Computed values

AgCrHfS4 in Imma by r²SCAN and HSE06 → strongest infrared line 155 cm-1, strongest infrared line's intensity 472 km/mol, total infrared intensity 2877 km/mol, highest polar longitudinal frequency 368 cm-1
B-Nb2O5 in C2/c by r²SCAN → strongest infrared line 738 cm-1, strongest infrared line's intensity 1928 km/mol, total infrared intensity 14602 km/mol, highest polar longitudinal frequency 973 cm-1
ZrVSi2O7 in C2 by r²SCAN+U and HSE06 → strongest infrared line 896 cm-1, strongest infrared line's intensity 2221 km/mol, total infrared intensity 10182 km/mol, highest polar longitudinal frequency 1248 cm-1
MgMn5Se6 in C2/m by r²SCAN and PBEsol+U → strongest infrared line 137 cm-1, strongest infrared line's intensity 1108 km/mol, total infrared intensity 4405 km/mol, highest polar longitudinal frequency 258 cm-1